Calculated properties

[transition-state theory on HSE06-D3(BJ)//r²SCAN+rVV10] hydroxylated wurtzite ZnO(0001), OH_br density = 5.6 nm⁻² (br = bridging), reaction O-InMe(dmp)* + H2O → O-In(OH)(dmp)* + CH4 (co-reactant's ligand exchange; following O-H* + InMe2(dmp) → O-InMe(dmp)* + CH4; the grafted In is bonded to one O and one OH of the surface; dmp = 3-dimethylaminopropyl), periodic surface cell, 1.08 nm² (remark: r2SCAN+rVV10 missed its lab check on barriers; a higher saddle may lie on the way; other bonds change too; the polar slab has an unscreened field; the reference surface relaxed to a lower form): log10 of the rate constant in s⁻¹ from the adsorbed state at 400 °C = 2.3
[HSE] beta-Ga2O3, Li–Be defect pair (Li_Ga–Be_Ga), S = 1/2 center of charge -2 and roughly C1 symmetry, on one Ga site coordinated by 4 O at 1.84 Å on average and another by 6 O at 2.00 Å on average: total net spin on beryllium atoms = -0.01 electrons, total net spin on gallium atoms = -0.01 electrons, total net spin on lithium atoms = 0.00 electrons, total net spin on oxygen atoms = 1.02 electrons
[BEEF-vdW on rescaled rev-vdW-DF2 geometries] outward diffusion of S at the Rh(100) surface, 1.7 S atoms/nm², from its most stable site 2.15 to 4.3 Å deep to that on the surface (remark: not checked against measurements; the saddle leads to a state with a displaced host atom): overall barrier height excluding zero-point energy = 0.22 eV
[r²SCAN+rVV10] OH-terminated amorphous SiO2 (4.1 OH nm⁻²), band of the Si-O stretch of OH bonded to Si (mixed with the bend of OH bonded to Si; motion of the slab's own bonds; the higher in wavenumber of 2 such; one mode per cell) at the reacting site before the step O-H* + O-Hf(NEtMe)3* → (O)2Hf(NEtMe)2* + HNEtMe (earlier: Hf(NEtMe)4 binds at O-H and loses NEtMe as HNEtMe), supercell cross-section 1.5 nm² (remark: one small patch, and a learned potential made the glass): average length of the stretching bonds = 1.602 Å, Cartesian spring constant between the bonded atoms along the internuclear axis = 29.9 eV/Å², assigned motion's contribution to the vibrational band = 47 %
[GGA-PBEsol] hydroxylated h-La2O3(0001) slab carrying 10.0 OH groups per nm², band of the symmetric La-O stretch of OH bonded to Hf and two La (mixed with the skeletal bend at Hf bonded to three Cl and three O; one mode per cell) at the reacting site before the step O-HfCl3* + H2O → O-HfCl2(OH)* + HCl (earlier: HfCl4 binds at O-H and loses Cl as HCl), supercell cross-section 1.2 nm² (remark: not checked against measurements; one of several forms of this termination; less sure, as it couples to atoms that were held; rough, from few k-points): sum of the two in-plane components of the infrared intensity per cell = 48 km/mol
[a collision-limit estimate on CCSD(T)//PBE0-D3(BJ)] gas-phase reaction Ti(NEtMe)(OMe)3 → Ti(OMe)3 + NEtMe (remark: not checked against measurements): log10 of an upper bound on the high-pressure rate constant in s⁻¹ at 200 °C = -13.1, log10 of an upper bound on the high-pressure rate constant in s⁻¹ at 300 °C = -7.3, log10 of an upper bound on the high-pressure rate constant in s⁻¹ at 400 °C = -3.2
[HSE06 ΔSCF on r²SCAN+rVV10 geometries] bare monoclinic HfO2(-111), surface Hf atom (bonded to 6 O, and to Se of the adsorbate; 1.3 Å below the adsorbate-free surface's top heavy atom; one of 2 alike) beside reacted H2Se (split into HSe (on Hf) and H (on O)), coverage 0.76 per nm² (remark: its lab check passed, but had no case like this; other products may be lower; less sure for a transition metal in a compound): XPS chemical shift of Hf 4f7/2 from the substrate component = 0.01 eV
[RPBE at r²SCAN's lattice] Hf1 O4 Si1 (I41/amd), Si–Al defect pair (Si_Hf–Al_Si), charge -2, C1 symmetry, local vibrational mode: the highest of 2, in a phonon gap (remark: its lab check passed, but had no case like this): harm. freq. = 827 cm-1
[r²SCAN + T-matrix] Al1 N1, substitutional H impurity at the N site, neutral, H relaxed off-center, resembling a vacancy-interstitial pair (remark: not checked against measurements): lowest-lying phonon scattering resonance frequency, phase-shift derived, sharp or broad = 4.8 THz
[PBEsol with a finer k-mesh on r²SCAN+rVV10 geometries] short-circuited HfN(111)/Al0.75Y0.25N(0001)/HfN(111) capacitor with a wurtzite film and N-terminated electrodes, single-domain film of 8 cation layers, zigzag-chain ordering of the minority cation, abrupt interfaces, rocksalt HfN coherently strained to the film (remark: the same calculation in r2SCAN+rVV10 missed its lab check; an electrode reconstructed; includes any change in the interface's bonding): ferroelectric modulation of the electron barrier height (polarisation away from minus towards the electrode) = 0.73 eV
[transition-state theory on r²SCAN+rVV10] a single Ru adatom at an A step (with a square microfacet) of Au(111) (remark: this method missed its lab check on barriers; the adatom is metastable, as it's lower once it enters or rearranges the surface): downhill hop rate across the step edge, per path, 25 °C = 340 s⁻¹, downhill hop rate across the step edge, per path, 100 °C = 33000 s⁻¹, downhill hop rate across the step edge, per path, 250 °C = 6.2e+06 s⁻¹, downhill hop rate across the step edge, per path, 400 °C = 1.1e+08 s⁻¹
[r²SCAN] C1 Mo2 (Pbcn), substitutional Ti impurity at the Mo site, chemical potentials bounded by the elemental phases or spontaneous vacancy formation, competing compounds not considered (remark: not checked against measurements): heat of solution of bulk titanium at the Mo-rich limit = -1.52 eV, heat of solution of bulk titanium at the C-rich limit = -1.78 eV
[ωB97M-V//ωB97X-D3(BJ)] reactant complex of the gas-phase ligand exchange NiCl2 + SiH3N(CH3)2 → Ni(N(CH3)2)Cl + SiH3Cl, spin triplet (remark: not checked against measurements): relative enthalpy at 298 K (vs. separated reactants) = -121.2 kJ/mol
[ωB97X-D3(BJ)] transition state of the gas-phase addition Mo((CH3)3CN)2(N(CH3)2)2 + BH3 → MoH(BH2NC(CH3)3)((CH3)3CN)(N(CH3)2)2, 2-step reaction in the singlet state, step 2: imaginary frequency ν‡ (absolute value) = 257 cm-1, length of the additional Mo-B bond between the two reactants = 2.45 Å, Mo–B Mayer BO (additional inter-reactant bond) = 0.28, total Hirshfeld charge of the reactant 1 fragment = 0.13 e
[DFT-LDA] polar orthorhombic Hf0.5Zr0.5O2 (space group 29) with cation-site Ba at 3.12% and compensating O vacancies on 1.56% of the O sublattice, (111) film, +1% biaxial strain, Zr16Hf15BaO63 SQS cell, homogeneous polarization switching via Pbcm with O crossing the cation planes (remark: the same calculation in r2SCAN+rVV10 missed its lab check; real films switch at far lower fields): forward intrinsic coercive field (maximum-slope estimate from the switching path) = 18.3 MV/cm, E_c (intrinsic, max. path slope, backward) = 17.0 MV/cm
[r²SCAN+rVV10//rev-vdW-DF2] reaction Al(CH3CH(CH2)CH3)2(Me-amd)* → Al(CH3CH(CH2)CH3)(Me-amd)* + CH3CH(CH2)CH3* on Al/Cu-terminated θ-CuAl2(101), Me-amd: N,N'-dimethylacetamidinate (remark: the same calculation in rev-vdW-DF2 missed its lab check): activation barrier relative to the adsorbed reactant = 0.28 eV, energy of the activated complex relative to the reactant in the gas phase = -1.51 eV
[r²SCAN on r²SCAN+rVV10 geometries] hydroxylated (0001) surface of α-Al2O3 with a bridging OH density of 15.3 nm⁻², O atom (in a molecule with no bond to the surface; bonded to H and O; accepting an H bond from O) of intact adsorbed H2O2, surface coverage 0.73 nm⁻²: atoms-in-molecules (AIM) charge on O in the ground state = -0.67 e
[HSE] rutile SnO2, N–N defect pair (N_O–N_O), charge 0, spin 1, about C2h symmetry, nucleus: Sn with 6 O at 2.04 to 2.07 Å, 4.71 Å from the atom with the most spin, mean of 2 alike (remark: the isotropic part lacks core polarization): isotropic ¹¹⁹Sn hyperfine coupling constant A_iso = 11.6 MHz, anisotropic part (A∥ − a)/2 of the ¹¹⁹Sn hyperfine interaction = 0.28 MHz
[one-shot HSE06 on r²SCAN+rVV10 orbitals and geometries] a free-standing (110) film of 4 cation layers cut from α-PbO2-type (Pbcn) TiO2, indexed on a 4.5 × 5.5 × 4.9 Å cell, with 3 H2O taken up on each face per 35 Å² cell (remark: not checked against measurements; some molecules are loosely bound and turn easily; sensitive to the arrangement of H; the k-mesh can miss a band edge): depth of the valence band maximum below the higher of the two surface vacuum levels = 8.04 eV, ionisation potential referenced to the lower of the two faces' vacuum levels = 7.63 eV
[HSE06 ΔSCF] As-terminated In0.5Ga0.5As(001)/Al2O3 heterostructure, Ga atom (bonded to 1 O at 1.82 Å and 3 As at 2.50 to 2.61 Å; bonded to the added O; 2.5 Å into the In0.5Ga0.5As from the interface) at an As dangling bond (backed by one As, one Ga and one In) with O in place of the As (charge -2; 1.6 Å into the In0.5Ga0.5As from the interface) in a stack (remark: atoms' shifts narrowly missed their lab check; one small model of the interface; the alloy is an ordered stand-in; includes a wider rearrangement of the stack): Ga 2p CLS vs. the same atom with the defect absent = -0.82 eV
[HSE06 on r²SCAN+rVV10 geometries] 180° DW parallel to (11-20) in R3c LiNbO3, Y-oriented 180° wall, strained biaxially by -2% normal to the polar axis (remark: not checked against measurements): E_DW = 186.6 mJ/m²
[r²SCAN+rVV10] β-ZrF4(100) slab with one ZrF4 unit added, reaction Zr* + F* + iPrOH(g) → Zr(OiPr)* + HF(g) at the added Zr atom (originally bonded to 6 F), 1.54 nm^2 surface supercell (remark: not checked against measurements): energy of reaction for ligand uptake = -0.07 eV
[rev-vdW-DF2] reaction SiH3Cl* → SiH3* + Cl* on Si-terminated MnP-type RhSi(011) (axes b < a < c) precovered with 4.4 PF3 per nm², cell cross-section 1.58 nm^2 (remark: not checked against measurements; an adsorbed state may be short-lived): ΔE_rxn (species adsorbed separately) = -0.43 eV
[r²SCAN on r²SCAN+rVV10 geometries] clean Ir(111) surface, C atom (bonded to 2 H, N and C; one of 4 alike) of intact adsorbed Hf(NEtMe)4, surface coverage 0.63 nm⁻²: atoms-in-molecules (AIM) charge on C in the ground state = 0.39 e, spread of initial-state C 1s binding-energy shifts over like sites (maximum minus minimum) = 0.44 eV
[PBE0-D3(BJ)//ωB97X-D3(BJ)] gas-phase dissociative ionization e⁻ + CoCp(chd) → CoCp + chd⁺ + 2 e⁻, chd: 1,3-cyclohexadiene (remark: not checked against measurements): thermochemical threshold at 0 K = 10.18 eV
[r²SCAN+rVV10] bare GaSb(110), etch step Cl2(g) → Cl (on 1 Ga) + Cl (on 1 Sb) (Cl2 breaking its Cl-Cl bond), 1.58 nm² cell: outward dipole moment of the cell with the products adsorbed, relative to the unreacted surface = -0.37 e Å
[rev-vdW-DF2] SiH2Cl adsorbed on Ru/Si-terminated CsCl-type RuSi(110) precovered with 16.5 Ru per nm², cell cross-section 0.97 nm^2 (remark: the program warned about an electronic state; an adsorbed state may be short-lived): minimum bond length from adsorbed-species silicon to surface ruthenium = 2.30 Å, minimum bond length from adsorbed-species chlorine to surface ruthenium = 2.34 Å, Si–H bond distance in the adsorbate = 1.50 Å, Si–Cl bond distance in the adsorbate = 2.28 Å
[DD-r²SCAN] HfZrO4 (Pc), W on Hf's site next to interstitial H, net spin 1 μB at charge -2 and 0 μB at charge -3, in a metastable form at charge -2 (remark: such values missed their lab check): Franck–Condon relaxation energy in charge state -2 after a vertical transition from charge state -3 = 0.99 eV, Huang–Rhys factor in charge state -2, starting from the geometry of charge state -3 = 30, energy of the effective phonon mode at charge -2, 1D configuration coordinate for the -2/-3 transition = 27 meV, Franck–Condon relaxation energy in charge state -3 after a vertical transition from charge state -2 = 0.96 eV, Huang–Rhys factor in charge state -3, starting from the geometry of charge state -2 = 27, energy of the effective phonon mode at charge -3, 1D configuration coordinate for the -2/-3 transition = 28 meV
[HSE] 3C-SiC (F-43m), Pt on Si's site, in its lowest form at each charge (remark: the spin is unsure; not checked against measurements): isotropic elastic dipole in charge state -1 with the Fermi level at the VBM (positive for lattice expansion) = 10.7 eV
[LAK on r²SCAN geometries] amorphous In-Zn-O with In:Zn = 1:5, Zn atom (bonded to 4 O; 2.91 Å from the defect) at interstitial H (charge +1; as a hydroxyl; nearest metals Zn at 2.2 Å, Zn at 2.4 Å, Zn at 2.4 Å, Zn at 2.7 Å and In at 2.7 Å) (remark: such values missed their lab check; a learned potential made the glass; includes a lasting rearrangement of the glass): ⁶⁷Zn NMR quadrupolar coupling parameter C_Q = 18.6 MHz
[PBEsol on r²SCAN geometries] Sb atom dissolved interstitially in amorphous Cu50Ta50, relaxed from the largest voids, site-averaged (remark: the same calculation in r2SCAN missed its lab check; a learned potential made the glass; single hops understate the barrier to diffusion): min E_m (single hop) = 1.13 eV
[r²SCAN+rVV10] clean Mo(110) surface, band of the N-H stretch of NH bonded to two Mo and N (one mode per cell) at the reacting site after the step N2H4 → NHNH2* + H* (N2H4 dissociates at a bond to H), supercell cross-section 1.1 nm² (remark: the product may have lower forms): average length of the stretching bonds = 1.019 Å, Cartesian spring constant between the bonded atoms along the internuclear axis = 39.2 eV/Å²